First-principles data

Within r2SCAN+rVV10, an O atom (in C4H12O4Ti; bonded to C and Ti, and to Si of the surface) of reacted Ti(OMe)4 (turned into C4H12ClO4Ti (with Cl from the slab, on Si)) on Si(100)-(2×1), with one Cl on each dimer atom (coverage 0.85 per nm²) (remark: other products may be lower) is found to have a bond length O-C of 1.46 Å, a bond length O-Ti of 2.29 Å, a bond length O-Si (to the surface) of 1.69 Å and a height above the adsorbate-free surface's top heavy atom of -0.2 Å.
Within r2SCAN+rVV10, an O atom (bonded to C, and to Pd of the surface) of intact adsorbed acetic acid on bare (111)-oriented palladium surface (areal coverage of 0.95 per square nanometer) is found to have a bond length O-C of 1.23 Å, a bond length O-Pd (to the surface) of 2.18 Å and a height above the adsorbate-free surface's top heavy atom of 2.2 Å.
Within r2SCAN+rVV10, an O atom (bonded to C, and to Ga of the surface) of intact adsorbed acetylacetone (enol) on bare GaN(10-10) (coverage 1.01 per nm²) (remark: at best metastable, as a reacted form is lower) is found to have a bond length O-C of 1.28 Å, a bond length O-Ga (to the surface) of 1.94 Å and a height above the adsorbate-free surface's top heavy atom of 1.8 Å.
Within r2SCAN+rVV10, an O atom (bonded to C and Ti, and to Si of the surface; one of 2 alike) of intact adsorbed Ti(OiPr)4 on pristine (010) facet of Pnma NiSi (smallest lattice constant b) (areal coverage of 0.44 per square nanometer) (remark: the thin slab distorts; the surface is metastable, as it has a lower form; partly dissociated, with a bond stretched by over 18%) is found to have a bond length O-C of 1.47 Å, a bond length O-Ti of 2.19 Å, a bond length O-Si (to the surface) of 1.76 Å and a height above the adsorbate-free surface's top heavy atom of 1.6 Å.
An O atom (bonded to C, and to Hf of the surface) of intact adsorbed CO2 on amorphous HfO2 with 6.7 F per nm² (coverage 0.84 per nm²) was studied in r2SCAN+rVV10 (remark: one small patch, and a learned potential made the glass; the surface is metastable, as it has a lower form; a bond of the surface opens), where its bond length O-C equals 1.17 Å, its bond length O-Hf (to the surface) equals 2.37 Å and its height above the adsorbate-free surface's top heavy atom equals -0.4 Å.
An O atom (in CO; bonded to C; one of 2 alike) of reacted Cr(CO)6 (split into C4CrO4 (on Ir), CO2 (with O from the slab, with no bond to the surface) and CO (on Ir)) on 0.25 ML O(fcc)/Ir(111)-(2×2) (areal coverage of 0.98 per square nanometer) was studied in r2SCAN+rVV10 (remark: other products may be lower), where its bond length O-C equals 1.15 Å and its height above the adsorbate-free surface's top heavy atom equals 1.9 Å.